[GAM] ordered RbBr0.75I0.25 (space group Cmmm, No. 65) (remark: doubtful): hole eff. mass (directional harmonic avg.) = 1.714 m₀
[LDA] AlIn3Ge2S2 (space group C2) (remark: doubtful: the gap is so narrow that the bands may be inverted): hole eff. mass (directional harmonic avg.) = 0.524 m₀
[r2SCAN] RbTlCu2I4 (space group I222, No. 23): hole eff. mass (directional harmonic avg.) = 7.519 m₀, frequency of the highest optical mode at Γ in the computed cell = 258.4 cm⁻¹
[mTASK] LaHfSbO6 (space group P312, No. 149) (remark: doubtful): hole eff. mass (directional harmonic avg.) = 2.480 m₀